First-principles data

r2SCAN run on MgRhSn in P-62m finished: absorption of a small sphere in water (400 to 700 nm) = 23 μm²/μm³, absorption of a small sphere in water (700 to 1350 nm) = 5.8 μm²/μm³
r2SCAN run on Ga1 Ge1 Rh2 Sr1 in P4/nmm, no. 129 finished: unscreened plasma energy of free electrons = 4.28 eV, least unscreened plasma energy over polarisations = 3.80 eV, lowest plasmon = 13.86 eV, plasmonic quality −ε1/ε2 at 633 nm = 0.30, sunlight absorbed by an opaque piece = 39 %, daylight through a 10 nm film = 30 %
r2SCAN run on Ni2IrSi in Fmmm, 193Ir Mössbauer spectrum finished: isomer shift against Ir metal (Ir) = 0.02 mm/s
r2SCAN+rVV10 run on KLiPa2Se5 in I4/mcm finished: formation energy = -1.62 eV/atom
r2SCAN+U run on LMP (LiMnPO₄) in Cmcm, no. 63 finished: bulk over shear modulus = 2.13, longitudinal sound speed = 7.20 km/s, transverse sound speed = 3.87 km/s, mean sound speed = 4.32 km/s, Debye temperature = 589 K, minimum lattice thermal conductivity = 1.7 W/(m K)
r2SCAN run on GdRuO₃ perovskite finished: elastic constant (C11) = 364 GPa, elastic constant (C12) = 166 GPa, elastic constant (C13) = 186 GPa, elastic constant (C22) = 320 GPa, elastic constant (C23) = 123 GPa, elastic constant (C33) = 248 GPa
r2SCAN run on Al1 Fe2 Zr1 in Pmma, no. 51 finished: quadrupole coupling size (Al) = 6.42 MHz, highest NQR line (Al) = 1.89 MHz
r2SCAN+rVV10 run on Li1 Np3 Te8 Tl4 in R3̄m, no. 166 finished: states at the Fermi level per eV per atom of its element (Tl 6s) = 0.092, states at the Fermi level per eV per atom of its element (Tl 6p) = 0.045, states at the Fermi level per eV per atom of its element (Np 6d) = 0.16, states at the Fermi level per eV per atom of its element (Np 5f) = 1.02, states at the Fermi level per eV per atom of its element (Te 5s) = 0.005, states at the Fermi level per eV per atom of its element (Te 5p) = 0.39